First-principles data

At the r²SCAN level, Ba5Hf4O13 (space group I4/mmm) (+2% uniaxial strain along [001]) shows a volume per atom of 15.3 Å3/atom.
At the GGA-PBEsol level, ZnIn2SnN4 (space group Pm, #6) shows a formation energy per atom of 0.01 eV atom⁻¹.
According to PET-OMat-S (machine-learned potential), Y2Al3 (space group Cmcm, #63) has a bulk modulus B of 58 GPa.
According to GGA-PBEsol, SrHg5Bi4 (space group P-3m1, #164) has a DOS near EF (about ±0.2 eV) of 0.360 states/eV per atom.
At the HSE level, Ag4AlGa3Se8 (space group C2) shows a computed smallest valence-to-conduction band gap at the same k-point of 1.616 eV and a hole effective mass mh* harmonically averaged over directions of 0.353 mₑ.
According to HSE, KNa5As2 (space group Immm, #71) has a formation energy per atom of -0.42 eV atom⁻¹.
At the r²SCAN+rVV10 level, NbWSe4 (space group Cm, #8) shows a formation energy per atom of -0.79 eV atom⁻¹.
According to MACE-MPA-0+D3(BJ) (machine-learned potential), stannite Cu2CdSnS4 (space group I-42m) (-1% uniaxial strain along [100]) has a volume per atom of 20.8 Å3/atom.
At the MACE-MPA-0 (machine-learned potential) level, CaO6I2 (space group C2/c) shows a bulk modulus B of 21 GPa.
According to r²SCAN, chalcopyrite CuGaSe2 (space group I-42d) (-1.6% biaxial strain in the (110) plane) has a median energy of optical transitions of 4.410 eV, an energy relative to the unstrained structure of 4.834 meV/atom and an avg. in-plane stress (+ = tension) of -2.171 GPa.
At the PBEsol+DMFT level, Mo4NiGaS8 (space group F-43m, #216) shows a computed energy band gap of 0.00 eV.
At the r²SCAN level, TlNO2 (space group P3121, #152) (ε_biax = -2.4% in the (0001) plane) shows an electron effective mass of 0.95 mₑ.
According to LDA, TiPd2 (space group I4/mmm, #139) (+1.5% strain applied along the [100] axis) has a DOS near EF (about ±0.2 eV) of 0.665 states/eV per atom and a mean Fermi speed of 3.349 10⁵ m/s.
At the LDA level, TaNbSe8 (space group P422, #89) (remark: doubtful: it includes the strain energy of another functional's geometry) shows a formation energy per atom of -0.56 eV atom⁻¹.
At the MACE-MPA-0 (machine-learned potential) level, NiRhF6 (space group P-31c, #163) (remark: without LO-TO splitting) shows a maximum zone-center phonon frequency (no LO-TO splitting) of 583 cm⁻¹.
According to mBJ, Be2Zn3S5 (space group R3m, #160) has a computed energy band gap of 4.04 eV.
At the r²SCAN+rVV10 level, ludlockite PbFe4As10O22 (remark: not the ground state) shows a lowest ω_opt(Γ) (< 0 if imaginary) of 37.28 cm⁻¹.
At the WC level, LaAg4In (space group Cmmm, #65) shows a DOS near EF (about ±0.2 eV) of 0.487 states/eV per atom.
At the r²SCAN level, Ta3NiGe2Si2 (space group Pmm2, #25) shows a formation energy per atom of -0.14 eV atom⁻¹.
At the r²SCAN level, TiNbO4 (space group C2/m, #12) shows a volume per atom of 12.7 Å3/atom.
According to SCAN0, SiSe2 (space group P-3m1, #164) (-2% strain applied along the [11-20] axis) has a computed energy band gap of 1.83 eV. Experimentally, unstrained SiSe2 (phase not stated) has a band gap of 2.4 eV.
At the GLLB-SC level, SnH8 (space group I-4m2, #119) (at 1 GPa) (remark: doubtful) shows a hole effective mass mh* harmonically averaged over directions of 1.992 mₑ.
At the r²SCAN level, LiFeC2O6 (space group R-3) (remark: not the ground state; doubtful) shows a hole effective mass mh* harmonically averaged over directions of 2.514 mₑ.
At the HSE06+D3 level, Zr2Se3Te (space group C2/m, #12) (+0.5% strain applied along the [010] axis) shows a longest Te–neighbour distance in the first coordination sphere of 2.905 angstrom and an average strain perpendicular to the loading direction of -0.091 %.
At the GGA-PBEsol level, LiNbN2 (space group R-3m) shows a formation energy per atom of -0.83 eV atom⁻¹.
At the MGGAC level, KLi2LaBr6 (space group R3, #146) shows a computed smallest valence-to-conduction band gap at the same k-point of 4.684 eV.
At the MACE-MPA-0 (machine-learned potential) level, MgIrAgIn (space group P-42m, #111) shows a volume per atom of 17.4 Å3/atom.
At the r²SCAN+D3(BJ) level, Cu2SnGeO6 (space group Pmm2) (-1% biaxial strain in the (001) plane) shows a longest Sn–neighbour distance in the first coordination sphere of 1.982 angstrom and a relative change in the (001) interplanar spacing of 0.762 %.
According to rVV10, C2N2Te (space group Cmce, #64) has a volume per atom of 21.7 Å3/atom.
According to r²SCAN, CaFeAgSi2 (space group I-4m2, #119) (remark: not the ground state) has a DOS near EF (about ±0.2 eV) of 0.554 states/eV per atom, a degree of spin polarisation around EF of -51.74 % and a maximum site-projected spin moment of 2.815 μB.
According to LDA, HfWZr2C4 (space group R-3m, #166) has a DOS near EF (about ±0.2 eV) of 0.239 states/eV per atom.
According to r²SCAN50, 84R-SiC has a computed smallest valence-to-conduction band gap at the same k-point of 6.777 eV. As measured, SiC (3C, F-43m) has a smallest direct gap of 6.0 eV (298 K).